Relaxed structures from a DFT study of Al substituting for Cu at the coincidence interface of Al-terminated θ-CuAl2(001) with Ta-terminated WC-type TaN(0001)

They can include metastable forms and reference structures, such as a clean host or a free molecule. Learned potentials proposed many of the starting structures, and made any amorphous part.

A slab (Al62Cu31N45Ta60), relaxed in r2SCAN with the first 48 atoms held:
198
Lattice="6.0007 6.0007 0 -12.0015 6.0007 0 0 0 35.52" pbc="T T F"
N 1.68 2.054 13.746
N -9.531 5.256 13.701
N -1.928 5.659 13.749
N 5.671 6.046 13.747
N -4.745 6.469 13.737
N -7.523 7.259 13.728
N -5.535 9.249 13.729
N -1.137 2.862 13.8
N -3.934 3.651 13.75
N 3.668 4.057 13.757
N -6.737 4.447 13.77
N 0.883 4.844 13.791
N 2.879 6.842 13.792
N 0.071 7.654 13.776
N -2.721 8.462 13.771
Ta -2.366 4.076 15.233
Ta -5.137 4.861 15.187
Ta -7.973 5.676 15.172
Ta -0.339 6.023 15.22
Ta -10.721 6.429 15.155
Ta -3.154 6.846 15.186
Ta 1.687 8.048 15.224
Ta -8.712 8.436 15.191
Ta -3.969 9.682 15.174
Ta -6.727 10.421 15.196
Ta -1.525 1.22 15.271
Ta 0.488 3.234 15.269
Ta 2.478 5.23 15.32
Ta -5.948 7.657 15.251
Ta -1.124 8.832 15.311
Cu -6.841 4.748 17.242
Cu -3.059 8.53 17.239
Cu -9.945 7.494 17.337
Cu -5.804 11.642 17.342
Cu -2.603 2.602 17.419
Cu -0.912 4.29 17.423
Al -4.739 3.614 17.632
Al -9.335 5.018 17.601
Al -1.927 6.425 17.613
Al -4.758 6.456 17.589
Al 0.818 6.852 17.598
Al -8.035 9.699 17.561
Al -7.471 7.071 17.698
Al -5.394 9.16 17.7
Al -0.283 1.967 17.804
Al 1.44 4.119 17.8
Al 3.557 6.237 17.795
Al -1.16 8.836 18.72
Ta -1.534 1.257 6.513
Ta 0.467 3.257 6.513
Ta -2.331 4.054 6.514
Ta -5.13 4.853 6.507
Ta 2.467 5.257 6.514
Ta -7.932 5.655 6.5
Ta -0.331 6.055 6.515
Ta -10.735 6.458 6.503
Ta -3.13 6.854 6.507
Ta -5.932 7.655 6.5
Ta 1.669 8.055 6.515
Ta -8.734 8.458 6.504
Ta -1.129 8.854 6.508
Ta -3.931 9.655 6.5
Ta -6.734 10.458 6.504
N 1.665 2.059 7.98
N -1.133 2.856 7.989
N -3.932 3.654 7.987
N 3.665 4.059 7.981
N -6.732 4.454 7.979
N 0.868 4.856 7.99
N -9.534 5.257 7.973
N -1.931 5.655 7.987
N 5.665 6.059 7.98
N -4.732 6.455 7.978
N 2.867 6.856 7.99
N -7.534 7.258 7.973
N 0.069 7.655 7.988
N -2.731 8.455 7.979
N -5.534 9.258 7.973
Ta -1.528 1.251 9.416
Ta 0.472 3.252 9.415
Ta -2.326 4.05 9.414
Ta -5.126 4.849 9.405
Ta 2.473 5.252 9.417
Ta -7.927 5.65 9.396
Ta -0.326 6.05 9.416
Ta -10.729 6.452 9.399
Ta -3.126 6.85 9.405
Ta -5.927 7.651 9.397
Ta 1.674 8.05 9.416
Ta -8.729 8.453 9.401
Ta -1.125 8.849 9.409
Ta -3.927 9.65 9.396
Ta -6.729 10.452 9.401
N -9.531 5.253 10.846
N 1.668 2.058 10.859
N -1.13 2.853 10.879
N -3.93 3.651 10.87
N 3.667 4.057 10.863
N -6.73 4.449 10.861
N 0.871 4.853 10.88
N -1.928 5.653 10.87
N 5.666 6.056 10.86
N -4.731 6.454 10.858
N 2.871 6.853 10.88
N -7.53 7.255 10.851
N 0.07 7.653 10.875
N -2.726 8.454 10.861
N -5.532 9.254 10.851
Ta -1.529 1.252 12.337
Ta 0.471 3.251 12.336
Ta -2.327 4.05 12.325
Ta -5.129 4.849 12.311
Ta 2.473 5.251 12.34
Ta -7.926 5.649 12.295
Ta -0.324 6.051 12.329
Ta -10.731 6.453 12.293
Ta -3.126 6.853 12.31
Ta -5.928 7.652 12.303
Ta 1.673 8.048 12.33
Ta -8.728 8.453 12.305
Ta -1.126 8.851 12.333
Ta -3.925 9.65 12.295
Ta -6.73 10.452 12.306
Cu -3.764 1.941 19.346
Cu -9.145 8.405 19.328
Cu -6.717 10.835 19.32
Cu -6.294 5.251 19.433
Cu -0.307 5.458 19.369
Cu -3.547 7.983 19.459
Al -2.258 3.922 19.834
Al -10.602 6.288 19.889
Al -1.472 1.132 20.371
Al 0.557 3.168 20.395
Al -2.675 10.295 20.624
Al -5.492 3.132 20.707
Al 3.446 4.256 20.745
Al -4.23 5.923 20.684
Al -7.387 7.188 20.652
Al -5.457 9.137 20.662
Al 1.564 6.1 20.763
Al -1.456 7.214 20.78
Cu -3.409 2.183 21.705
Cu -0.519 5.113 21.74
Cu -9.49 8.06 21.658
Cu -6.372 11.228 21.664
Cu -6.482 5.152 21.787
Cu -3.5 8.134 21.865
Al 0.46 1.277 22.829
Al -4.386 4.156 22.913
Al 1.568 4.158 22.891
Al 3.532 6.128 22.91
Al -7.365 9.137 22.914
Al -1.45 3.156 22.971
Al -8.54 6.034 22.975
Al -2.5 6.086 23.019
Al -5.516 7.188 23.022
Al 0.429 7.203 23.035
Al -1.514 9.099 23.008
Al -4.46 10.1 23.12
Cu -3.486 2.123 24.099
Cu -9.433 8.147 24.072
Cu -6.471 11.284 24.098
Cu -6.461 5.092 24.161
Cu -0.431 5.156 24.222
Cu -3.597 8.063 24.44
Al -4.13 5.598 25.072
Al -10.368 6.122 25.096
Cu -5.86 9.117 25.09
Al 0.567 3.083 25.173
Al -1.409 1.303 25.264
Al -5.538 3.03 25.286
Al 3.639 4.121 25.264
Al 1.689 5.994 25.294
Al -7.437 7.135 25.274
Cu -2.287 3.926 25.436
Al -1.519 7.149 25.384
Al -2.429 10.112 25.409
Cu -3.578 2.006 26.527
Cu -6.269 5.142 26.565
Cu -6.152 11.308 26.631
Al -5.097 7.338 26.726
Cu -9.303 7.973 26.691
Al -0.471 5.056 26.797
Cu -4.269 9.52 27.129
Al 0.278 1.723 27.484
Al 1.965 4.109 27.456
Al -3.086 5.423 27.53
Al -7.025 9.224 27.481
Al 3.811 6.11 27.591
Al -9.923 5.782 27.753
Al -1.917 3.028 27.912
Al -5.139 3.301 27.987
Al 1.278 6.57 28.13
Al -7.527 6.751 28.128
Al -1.916 9.954 28.127
Al -1.181 7.344 28.184
Al -3.648 7.792 28.936
Al -5.359 5.671 29.105

A slab (Al63Cu30N45Ta60), relaxed in r2SCAN with the first 48 atoms held:
198
Lattice="6.0007 6.0007 0 -12.0015 6.0007 0 0 0 35.52" pbc="T T F"
N 1.68 2.054 13.746
N -9.531 5.256 13.701
N -1.928 5.659 13.749
N 5.671 6.046 13.747
N -4.745 6.469 13.737
N -7.523 7.259 13.728
N -5.535 9.249 13.729
N -1.137 2.862 13.8
N -3.934 3.651 13.75
N 3.668 4.057 13.757
N -6.737 4.447 13.77
N 0.883 4.844 13.791
N 2.879 6.842 13.792
N 0.071 7.654 13.776
N -2.721 8.462 13.771
Ta -2.366 4.076 15.233
Ta -5.137 4.861 15.187
Ta -7.973 5.676 15.172
Ta -0.339 6.023 15.22
Ta -10.721 6.429 15.155
Ta -3.154 6.846 15.186
Ta 1.687 8.048 15.224
Ta -8.712 8.436 15.191
Ta -3.969 9.682 15.174
Ta -6.727 10.421 15.196
Ta -1.525 1.22 15.271
Ta 0.488 3.234 15.269
Ta 2.478 5.23 15.32
Ta -5.948 7.657 15.251
Ta -1.124 8.832 15.311
Cu -6.841 4.748 17.242
Cu -3.059 8.53 17.239
Cu -9.945 7.494 17.337
Cu -5.804 11.642 17.342
Cu -2.603 2.602 17.419
Cu -0.912 4.29 17.423
Al -4.739 3.614 17.632
Al -9.335 5.018 17.601
Al -1.927 6.425 17.613
Al -4.758 6.456 17.589
Al 0.818 6.852 17.598
Al -8.035 9.699 17.561
Al -7.471 7.071 17.698
Al -5.394 9.16 17.7
Al -0.283 1.967 17.804
Al 1.44 4.119 17.8
Al 3.557 6.237 17.795
Al -1.16 8.836 18.72
Ta -1.534 1.257 6.513
Ta 0.467 3.257 6.513
Ta -2.331 4.054 6.514
Ta -5.13 4.853 6.507
Ta 2.467 5.257 6.514
Ta -7.932 5.655 6.5
Ta -0.33 6.055 6.515
Ta -10.735 6.458 6.503
Ta -3.13 6.854 6.507
Ta -5.932 7.655 6.5
Ta 1.67 8.055 6.515
Ta -8.734 8.458 6.504
Ta -1.129 8.854 6.508
Ta -3.931 9.655 6.5
Ta -6.734 10.458 6.504
N 1.665 2.059 7.98
N -1.133 2.856 7.989
N -3.932 3.654 7.987
N 3.666 4.059 7.981
N -6.732 4.454 7.979
N 0.868 4.857 7.99
N -9.534 5.257 7.972
N -1.931 5.655 7.987
N 5.665 6.059 7.98
N -4.732 6.455 7.978
N 2.868 6.856 7.99
N -7.534 7.258 7.973
N 0.069 7.655 7.988
N -2.731 8.455 7.979
N -5.534 9.258 7.973
Ta -1.528 1.251 9.416
Ta 0.472 3.252 9.415
Ta -2.326 4.05 9.414
Ta -5.126 4.849 9.405
Ta 2.473 5.251 9.417
Ta -7.927 5.65 9.395
Ta -0.326 6.05 9.416
Ta -10.729 6.452 9.398
Ta -3.125 6.85 9.405
Ta -5.927 7.651 9.397
Ta 1.674 8.05 9.416
Ta -8.729 8.452 9.401
Ta -1.125 8.849 9.409
Ta -3.926 9.65 9.396
Ta -6.729 10.452 9.401
N -9.531 5.253 10.846
N 1.668 2.058 10.859
N -1.13 2.853 10.879
N -3.93 3.651 10.87
N 3.667 4.057 10.863
N -6.73 4.449 10.861
N 0.871 4.853 10.88
N -1.928 5.653 10.87
N 5.666 6.056 10.86
N -4.731 6.454 10.858
N 2.871 6.853 10.88
N -7.53 7.255 10.851
N 0.071 7.653 10.875
N -2.726 8.454 10.861
N -5.531 9.254 10.851
Ta -1.528 1.252 12.337
Ta 0.471 3.251 12.336
Ta -2.327 4.05 12.325
Ta -5.129 4.849 12.31
Ta 2.473 5.251 12.34
Ta -7.926 5.649 12.295
Ta -0.324 6.051 12.329
Ta -10.73 6.453 12.293
Ta -3.126 6.852 12.31
Ta -5.928 7.652 12.303
Ta 1.673 8.048 12.329
Ta -8.728 8.453 12.305
Ta -1.126 8.85 12.333
Ta -3.925 9.65 12.295
Ta -6.73 10.452 12.305
Cu -9.146 8.397 19.315
Cu -6.73 10.844 19.304
Cu -3.78 1.981 19.351
Cu -0.33 5.458 19.363
Cu -6.329 5.26 19.452
Cu -3.558 8.018 19.466
Al -2.292 3.956 19.849
Al -10.623 6.296 19.895
Al -1.514 1.155 20.373
Al 0.519 3.184 20.39
Al -5.475 9.159 20.645
Al -2.671 10.325 20.622
Al -5.538 3.136 20.73
Al 3.373 4.309 20.669
Al -4.253 5.965 20.674
Al 1.524 6.13 20.738
Al -7.398 7.202 20.655
Al -1.476 7.219 20.77
Cu -9.527 8.084 21.626
Cu -6.432 11.236 21.634
Cu -3.472 2.198 21.727
Cu -0.561 5.129 21.739
Cu -6.51 5.178 21.832
Cu -3.521 8.178 21.869
Al 0.435 1.256 22.786
Al -7.469 9.17 22.822
Al -1.469 3.149 22.938
Al -4.396 4.245 22.854
Al 1.515 4.183 22.873
Al 3.465 6.153 22.884
Al -8.58 6.071 22.96
Al -2.558 6.134 22.998
Al 0.414 7.18 23.014
Al -5.573 7.25 22.996
Al -1.503 9.118 22.985
Al -4.513 10.175 23.081
Cu -9.495 8.16 24.04
Cu -3.548 2.237 24.114
Cu -6.525 11.264 24.067
Cu -6.352 5.102 24.225
Cu -0.515 5.168 24.239
Cu -3.609 8.205 24.38
Cu -6.051 8.971 24.93
Al -10.481 6.19 25.148
Al 0.545 3.088 25.15
Al 3.517 4.172 25.189
Al -1.495 1.188 25.259
Al -8.441 4.288 25.269
Al 1.578 6.028 25.336
Al -7.597 7.069 25.325
Al -4.228 4.457 25.532
Al -0.133 8.525 25.461
Cu -1.919 3.622 25.588
Al -2.188 6.554 25.577
Al -4.952 6.992 26.224
Cu -3.716 2.115 26.469
Cu -6.456 5.072 26.634
Cu -6.329 11.277 26.613
Cu -9.473 8.013 26.673
Al -4.487 9.543 26.715
Al -0.498 4.909 27.106
Al -7.232 9.16 27.399
Al 0.097 1.928 27.533
Al 2.012 4.204 27.488
Al 3.768 6.262 27.725
Al -3.058 5.419 27.918
Al -10.241 5.903 27.881
Al -1.251 7.473 27.936
Al -5.167 3.398 28.112
Al -7.755 6.725 28.113
Al 1.216 6.69 28.12
Al -2.179 10.013 28.065
Al -2.227 2.966 28.236
Al -3.805 7.885 28.702
Al -5.522 5.841 29.027

A slab (Al63Cu30N45Ta60), relaxed in r2SCAN with the first 48 atoms held:
198
Lattice="6.0007 6.0007 0 -12.0015 6.0007 0 0 0 35.52" pbc="T T F"
N 1.68 2.054 13.746
N -9.531 5.256 13.701
N -1.928 5.659 13.749
N 5.671 6.046 13.747
N -4.745 6.469 13.737
N -7.523 7.259 13.728
N -5.535 9.249 13.729
N -1.137 2.862 13.8
N -3.934 3.651 13.75
N 3.668 4.057 13.757
N -6.737 4.447 13.77
N 0.883 4.844 13.791
N 2.879 6.842 13.792
N 0.071 7.654 13.776
N -2.721 8.462 13.771
Ta -2.366 4.076 15.233
Ta -5.137 4.861 15.187
Ta -7.973 5.676 15.172
Ta -0.339 6.023 15.22
Ta -10.721 6.429 15.155
Ta -3.154 6.846 15.186
Ta 1.687 8.048 15.224
Ta -8.712 8.436 15.191
Ta -3.969 9.682 15.174
Ta -6.727 10.421 15.196
Ta -1.525 1.22 15.271
Ta 0.488 3.234 15.269
Ta 2.478 5.23 15.32
Ta -5.948 7.657 15.251
Ta -1.124 8.832 15.311
Cu -6.841 4.748 17.242
Cu -3.059 8.53 17.239
Cu -9.945 7.494 17.337
Cu -5.804 11.642 17.342
Cu -2.603 2.602 17.419
Cu -0.912 4.29 17.423
Al -4.739 3.614 17.632
Al -9.335 5.018 17.601
Al -1.927 6.425 17.613
Al -4.758 6.456 17.589
Al 0.818 6.852 17.598
Al -8.035 9.699 17.561
Al -7.471 7.071 17.698
Al -5.394 9.16 17.7
Al -0.283 1.967 17.804
Al 1.44 4.119 17.8
Al 3.557 6.237 17.795
Al -1.16 8.836 18.72
Ta -1.534 1.257 6.514
Ta 0.467 3.257 6.513
Ta -2.331 4.055 6.514
Ta -5.13 4.853 6.507
Ta 2.467 5.257 6.514
Ta -7.932 5.655 6.5
Ta -0.331 6.055 6.515
Ta -10.735 6.458 6.503
Ta -3.13 6.854 6.507
Ta -5.932 7.655 6.5
Ta 1.669 8.055 6.515
Ta -8.734 8.458 6.504
Ta -1.129 8.854 6.508
Ta -3.931 9.655 6.5
Ta -6.734 10.458 6.504
N 1.665 2.059 7.98
N -1.133 2.856 7.989
N -3.932 3.654 7.987
N 3.665 4.059 7.981
N -6.732 4.454 7.979
N 0.868 4.856 7.99
N -9.534 5.257 7.973
N -1.931 5.655 7.987
N 5.665 6.059 7.98
N -4.732 6.455 7.978
N 2.868 6.856 7.99
N -7.534 7.258 7.973
N 0.069 7.655 7.988
N -2.731 8.455 7.979
N -5.534 9.258 7.974
Ta -1.528 1.251 9.416
Ta 0.472 3.252 9.416
Ta -2.326 4.05 9.414
Ta -5.126 4.849 9.405
Ta 2.473 5.251 9.417
Ta -7.927 5.65 9.396
Ta -0.326 6.05 9.416
Ta -10.729 6.452 9.399
Ta -3.126 6.85 9.405
Ta -5.927 7.651 9.397
Ta 1.674 8.05 9.416
Ta -8.729 8.453 9.401
Ta -1.125 8.849 9.409
Ta -3.926 9.65 9.396
Ta -6.729 10.452 9.401
N -9.531 5.253 10.846
N 1.668 2.058 10.859
N -1.13 2.853 10.879
N -3.93 3.651 10.87
N 3.667 4.057 10.863
N -6.73 4.449 10.861
N 0.871 4.853 10.88
N -1.928 5.653 10.87
N 5.666 6.056 10.86
N -4.731 6.454 10.858
N 2.871 6.853 10.88
N -7.53 7.255 10.851
N 0.071 7.653 10.875
N -2.726 8.454 10.862
N -5.532 9.254 10.851
Ta -1.529 1.252 12.337
Ta 0.471 3.252 12.336
Ta -2.327 4.05 12.325
Ta -5.129 4.849 12.311
Ta 2.473 5.251 12.34
Ta -7.926 5.649 12.295
Ta -0.324 6.051 12.329
Ta -10.731 6.453 12.293
Ta -3.126 6.853 12.311
Ta -5.928 7.652 12.303
Ta 1.673 8.048 12.33
Ta -8.728 8.453 12.305
Ta -1.126 8.85 12.333
Ta -3.925 9.65 12.295
Ta -6.73 10.452 12.306
Cu -3.777 1.965 19.348
Cu -9.153 8.404 19.323
Cu -6.724 10.833 19.316
Cu -0.323 5.444 19.374
Cu -3.544 7.989 19.449
Cu -6.32 5.268 19.451
Al -2.27 3.927 19.841
Al -10.62 6.301 19.883
Al -1.498 1.14 20.378
Al 0.533 3.187 20.404
Al -8.662 4.341 20.6
Al -5.454 9.145 20.646
Al -5.516 3.151 20.72
Al 3.396 4.288 20.714
Al -4.25 5.963 20.686
Al 1.54 6.12 20.744
Al -7.383 7.228 20.654
Al -1.448 7.209 20.758
Cu -3.451 2.204 21.712
Cu -9.521 8.111 21.652
Cu -6.427 11.213 21.655
Cu -0.533 5.138 21.769
Cu -6.489 5.199 21.831
Cu -3.486 8.182 21.835
Al 0.419 1.258 22.762
Al -1.462 3.148 22.944
Al -4.393 4.239 22.879
Al 1.518 4.193 22.923
Al -8.581 6.134 22.907
Al 3.465 6.144 22.895
Al -1.446 9.138 22.92
Al -7.459 9.152 22.916
Al -2.536 6.126 22.962
Al 0.444 7.185 23.027
Al -5.531 7.269 23.006
Al -4.509 10.171 23.052
Cu -3.539 2.224 24.107
Cu -9.514 8.193 24.086
Cu -6.55 11.211 24.09
Cu -6.35 5.155 24.24
Cu -0.505 5.181 24.269
Cu -3.469 8.177 24.304
Al -8.585 4.478 25.074
Al -10.604 6.244 25.116
Cu -5.863 9.014 25.053
Al -1.495 1.166 25.221
Al 0.516 3.074 25.228
Al 1.659 5.973 25.294
Al -7.629 7.156 25.303
Al -0.308 8.493 25.45
Cu -1.929 3.603 25.539
Al 3.675 4.019 25.477
Al -4.287 4.311 25.595
Al -2.328 6.332 25.591
Al -5.06 6.822 25.95
Cu -3.684 2.048 26.49
Cu -6.593 4.972 26.613
Cu -6.309 11.123 26.645
Cu -9.585 7.964 26.674
Al -3.297 8.663 26.695
Al -0.542 4.993 27.035
Al 0.121 1.531 27.504
Al -9.941 5.247 27.491
Al 1.907 4.123 27.573
Al 3.707 6.143 27.614
Al -5.875 8.884 27.691
Al -7.846 6.928 28.018
Al -1.285 7.522 27.996
Al -2.075 2.988 28.091
Al -5.131 3.434 28.107
Al -3.083 5.508 28.141
Al 1.183 6.685 28.119
Al -7.718 4.251 28.779
Al -5.575 6.094 28.82
Al -3.612 8.185 29.236

A slab (Al62Cu31N45Ta60), relaxed in r2SCAN with the first 48 atoms held:
198
Lattice="6.0007 6.0007 0 -12.0015 6.0007 0 0 0 35.52" pbc="T T F"
N 1.68 2.054 13.746
N -9.531 5.256 13.701
N -1.928 5.659 13.749
N 5.671 6.046 13.747
N -4.745 6.469 13.737
N -7.523 7.259 13.728
N -5.535 9.249 13.729
N -1.137 2.862 13.8
N -3.934 3.651 13.75
N 3.668 4.057 13.757
N -6.737 4.447 13.77
N 0.883 4.844 13.791
N 2.879 6.842 13.792
N 0.071 7.654 13.776
N -2.721 8.462 13.771
Ta -2.366 4.076 15.233
Ta -5.137 4.861 15.187
Ta -7.973 5.676 15.172
Ta -0.339 6.023 15.22
Ta -10.721 6.429 15.155
Ta -3.154 6.846 15.186
Ta 1.687 8.048 15.224
Ta -8.712 8.436 15.191
Ta -3.969 9.682 15.174
Ta -6.727 10.421 15.196
Ta -1.525 1.22 15.271
Ta 0.488 3.234 15.269
Ta 2.478 5.23 15.32
Ta -5.948 7.657 15.251
Ta -1.124 8.832 15.311
Cu -6.841 4.748 17.242
Cu -3.059 8.53 17.239
Cu -9.945 7.494 17.337
Cu -5.804 11.642 17.342
Cu -2.603 2.602 17.419
Cu -0.912 4.29 17.423
Al -4.739 3.614 17.632
Al -9.335 5.018 17.601
Al -1.927 6.425 17.613
Al -4.758 6.456 17.589
Al 0.818 6.852 17.598
Al -8.035 9.699 17.561
Al -7.471 7.071 17.698
Al -5.394 9.16 17.7
Al -0.283 1.967 17.804
Al 1.44 4.119 17.8
Al 3.557 6.237 17.795
Al -1.16 8.836 18.72
Ta -1.534 1.257 6.513
Ta 0.467 3.257 6.513
Ta -2.331 4.055 6.514
Ta -5.13 4.853 6.507
Ta 2.467 5.257 6.514
Ta -7.932 5.655 6.5
Ta -0.331 6.055 6.515
Ta -10.735 6.458 6.503
Ta -3.13 6.854 6.507
Ta -5.932 7.655 6.5
Ta 1.669 8.055 6.515
Ta -8.735 8.458 6.504
Ta -1.13 8.854 6.508
Ta -3.931 9.655 6.5
Ta -6.734 10.458 6.504
N 1.665 2.059 7.98
N -1.133 2.856 7.989
N -3.932 3.654 7.987
N 3.665 4.059 7.981
N -6.732 4.454 7.979
N 0.867 4.856 7.99
N -9.534 5.257 7.973
N -1.931 5.655 7.987
N 5.665 6.059 7.98
N -4.732 6.455 7.978
N 2.867 6.856 7.99
N -7.534 7.258 7.973
N 0.069 7.655 7.988
N -2.731 8.455 7.979
N -5.534 9.258 7.973
Ta -1.528 1.251 9.416
Ta 0.472 3.252 9.415
Ta -2.326 4.05 9.414
Ta -5.126 4.849 9.405
Ta 2.473 5.252 9.417
Ta -7.927 5.65 9.396
Ta -0.326 6.05 9.416
Ta -10.729 6.452 9.398
Ta -3.126 6.85 9.405
Ta -5.927 7.651 9.397
Ta 1.674 8.05 9.416
Ta -8.729 8.453 9.401
Ta -1.125 8.849 9.409
Ta -3.927 9.65 9.396
Ta -6.729 10.452 9.401
N -9.531 5.253 10.846
N 1.667 2.058 10.859
N -1.13 2.853 10.879
N -3.93 3.651 10.87
N 3.667 4.057 10.863
N -6.73 4.449 10.861
N 0.871 4.853 10.88
N -1.928 5.653 10.87
N 5.666 6.056 10.86
N -4.731 6.454 10.858
N 2.87 6.853 10.88
N -7.53 7.255 10.851
N 0.07 7.653 10.875
N -2.726 8.454 10.862
N -5.532 9.254 10.851
Ta -1.529 1.252 12.337
Ta 0.471 3.252 12.336
Ta -2.327 4.05 12.325
Ta -5.129 4.849 12.311
Ta 2.473 5.251 12.34
Ta -7.926 5.649 12.295
Ta -0.324 6.051 12.329
Ta -10.731 6.453 12.293
Ta -3.126 6.853 12.311
Ta -5.928 7.652 12.303
Ta 1.673 8.048 12.33
Ta -8.728 8.454 12.305
Ta -1.126 8.85 12.333
Ta -3.925 9.65 12.295
Ta -6.73 10.452 12.305
Cu -9.149 8.399 19.332
Cu -6.721 10.826 19.305
Cu -3.776 1.962 19.352
Cu -0.289 5.439 19.376
Cu -3.537 7.933 19.426
Cu -6.321 5.24 19.456
Al -2.236 3.915 19.822
Al -10.614 6.302 19.882
Al -1.471 1.135 20.366
Al 0.558 3.174 20.409
Al -8.666 4.339 20.608
Al -5.462 9.118 20.61
Al -5.515 3.141 20.745
Al 3.418 4.286 20.717
Al -4.253 5.911 20.68
Al -7.386 7.201 20.663
Al 1.548 6.144 20.779
Al -1.448 7.19 20.762
Cu -6.395 11.203 21.638
Cu -3.395 2.264 21.7
Cu -9.474 8.112 21.676
Cu -0.543 5.126 21.772
Cu -6.501 5.185 21.842
Cu -3.498 8.156 21.782
Al 0.516 1.195 22.802
Al 1.566 4.225 22.868
Al 3.523 6.159 22.856
Al -7.422 9.159 22.933
Al -1.363 3.099 22.974
Al -4.485 4.235 22.988
Al -8.564 6.122 22.989
Al -2.584 6.113 22.997
Al -5.538 7.218 22.984
Al 0.461 7.223 23.049
Al -1.477 9.142 22.963
Al -4.464 10.197 23
Cu -3.445 2.237 24.099
Cu -9.456 8.202 24.105
Cu -6.451 11.193 24.083
Cu -3.539 8.17 24.18
Cu -6.49 5.205 24.282
Cu -0.539 5.192 24.257
Cu -5.806 8.968 24.967
Al -1.469 0.973 25.211
Al 0.809 3.303 25.246
Al -2.631 10.283 25.179
Al -3.232 4.707 25.348
Al 1.689 6.122 25.283
Al -10.508 6.269 25.289
Al -1.569 7.264 25.29
Al -5.628 3.093 25.351
Al -7.628 7.201 25.407
Cu -1.463 3.236 25.634
Al 3.775 4.096 25.556
Al -5.007 6.671 25.816
Cu -3.535 2.267 26.497
Cu -3.539 8.456 26.585
Cu -6.79 5.08 26.733
Cu -9.579 8.208 26.728
Cu -6.284 11.292 26.748
Al -0.626 5.223 26.816
Al -0.005 1.854 27.431
Al -5.969 8.929 27.487
Al 1.847 4.404 27.626
Al -1.229 8.563 27.641
Al -3.849 10.859 27.56
Al 3.653 6.352 27.697
Al -2.96 6.207 27.775
Al -4.794 4.048 27.895
Al 0.96 7.055 27.893
Al -2.125 3.457 28.126
Al -8.024 6.991 28.087
Al -5.503 6.566 28.808
Al -3.553 8.566 29.111
Al -7.486 4.684 29.23
